DFT results

A surface Ge atom (bonded to 3 Ge, and to C of the adsorbate; 0.4 Å below the adsorbate-free surface's top heavy atom; one of 2 alike) beside intact adsorbed benzene on bare Ge(100) p(2×2) surface with tilted dimers (adsorbed at a surface density of 0.78 × 10¹⁴ per cm²) was studied in r2SCAN ΔSCF on r2SCAN+rVV10 geometries (remark: a 3p hole stands in for the 3d one), where its binding energy Eb of the germanium 3d5/2 level with respect to the vacuum level of the surface without adsorbates (calibrated to one measured line) equals 33.70 eV, its ΔEB(Ge 3d5/2) relative to the substrate line equals -0.10 eV, its initial-state part of BE(Ge 3d5/2) − BE(substrate Ge 3d5/2) equals -0.19 eV and its core-hole screening contribution to the Ge 3d5/2 BE shift relative to the substrate signal equals 0.09 eV.
Within RPBE//r2SCAN+rVV10, a neutral Te atom on Si's site in clean 2×1 two-atomic-layer Ge film on Si(001) (slab model with a 2.36 nm² lateral cell) (remark: r2SCAN+rVV10 missed its lab check; includes a rearrangement of the surface; may include the trapping of the dopant's carrier) is found to have a segregation energy from the ninth to the third atomic layer (under a dimer row), negative if favourable of -1.35 eV.